Computed values

[PET-OMAD-S (machine-learned potential)] Ta3Nb2W (Cmmm, no. 65): E_f = -0.02 eV per atom
[r²SCAN] Na2MgHfTe4 (P2/m, no. 10): E_f = -1.07 eV per atom
[HSE] RhPtNiAl3 (P3m1, no. 156) (remark: doubtful: it includes the strain energy of another functional's geometry): E_f = -1.03 eV per atom
[WC] wolframite-type magnesium molybdate: E_f = -2.51 eV per atom [observed: MgMoO4 (C2/m): formation enthalpy = -329.9 kcal/mol (298 K)]
[HSE] BaZn3 (P4/mmm, no. 123) (remark: doubtful: it includes the strain energy of another functional's geometry): E_f = 0.06 eV per atom
[rev-vdW-DF2] LaYGa2Al2 (P-3m1, no. 164) (remark: doubtful: it includes the strain energy of another functional's geometry): E_f = -0.61 eV per atom
[GGA-PBEsol] Al4PAs2Sb (R3m): E_f = -0.34 eV per atom
[MS2] LiNbOsSi (F-43m, no. 216): E_f = -0.39 eV per atom
[r2SCAN+D3(BJ)-ATM+SOC] Ag3Zn2Al (Cmmm, no. 65): E_f = -0.03 eV per atom
[PET-OMat-S (machine-learned potential)] Zr3WN4 (Pmm2): E_f = -1.34 eV per atom
[HSE] BaCaCu (P4/nmm, no. 129): E_f = 0.02 eV per atom
[GGA-PBEsol] W2CoIr3 (R-3m, no. 166) (remark: not the ground state): E_f = 0.14 eV per atom